DFT results

GGA-PBEsol run on YSc3Al2N6 [P3m1] (remark: doubtful: it includes the strain energy of another functional's geometry) finished: formation energy per atom = -1.72 eV atom⁻¹
HSE run on BN (boron nitride), isolated sheet finished: valence band maximum below the vacuum level = 6.62 eV
GGA-PBEsol run on CoNiSi4 [#12], (001) facet, 12.9 Å slab finished: average DOS within approximately ±0.2 eV of the Fermi level = 0.363 states/eV per atom
RPBE run on CoNiCu [#156], (11-20) facet, 3.7 Å slab finished: total magnetic moment per atom = 0.85 μB per atom
vdW-DF2 run on ZnV2O6 (zinc metavanadate) [#5], neutral H_{i}, 36-atom simulation cell finished: net spin magnetization integrated over the cell = 1 Bohr magnetons, maximum atom-resolved spin moment = 0.912 Bohr magnetons
PET-OMAD-S (machine-learned potential) run on ordered Ti0.5Zr0.5N [#123] finished: average volume per atom = 10.7 A^3/atom
GGA-PBE run on Ti3C2Ge [#194] finished: average DOS within approximately ±0.4 eV of the Fermi level = 0.319 states/eV per atom
DFT-LDA run on Pt2Al3 [#164] finished: average DOS within approximately ±0.4 eV of the Fermi level = 0.190 states/eV per atom
GGA-PBEsol run on HfTi2N3 [#10] finished: formation energy per atom = -1.94 eV atom⁻¹
r²SCAN run on CrTaO4 (chromium(III) tantalate) [#109], (110) facet, 4.6 Å slab finished: specific surface energy = 1.38 J/m²
PBEsol+D3 run on LiAg [#141], (001) facet, 4.5 Å slab finished: WF = 3.36 eV
LDA (VWN) run on TiSi [Cmmm] finished: average DOS within approximately ±0.2 eV of the Fermi level = 0.540 states/eV per atom
RPBE+D3 run on GeSe2 (germanium(IV) selenide), (110) slab, with a thickness of about 7 Å finished: WF = 4.65 eV
r²SCAN run on LaLuO3 (lanthanum lutetium oxide) [#11], (001) facet, 13.3 Å slab finished: E_vac − E_CBM = 0.97 eV
GGA-PBEsol run on RbO [#71], (100) facet, 4.2 Å slab finished: specific surface energy = 0.36 J/m²
PBE+D3(BJ) run on TlGaSSe [#156], isolated sheet, 2 layers thick finished: average nearest-neighbor distance = 2.539 angstrom, geometric thickness (center to center of the outermost atoms) = 13.13 angstrom, average layer spacing d_avg = 8.017 angstrom